Simulation summary

DFT (PBEsol) run on CsMgF3 (Pm-3m) finished: Hill shear modulus = 41.55 GPa, Young's modulus (Voigt–Reuss–Hill average) = 104.5 GPa, stiffness matrix element C11 = 111.8 GPa, stiffness matrix element C12 = 51.67 GPa, stiffness matrix element C44 = 51.62 GPa
PET-OMAD-S (machine-learned potential) run on ordered Hf0.5Zr0.5WS4 (C2/m) finished: Hill shear modulus = 32.38 GPa, Young's modulus (Voigt–Reuss–Hill average) = 82.03 GPa, ν (Hill average) = 0.267, polycrystalline longitudinal sound velocity = 3.955 km/s, transverse sound velocity vt of the polycrystalline aggregate = 2.231 km/s, θD from the mean sound velocity = 276.8 K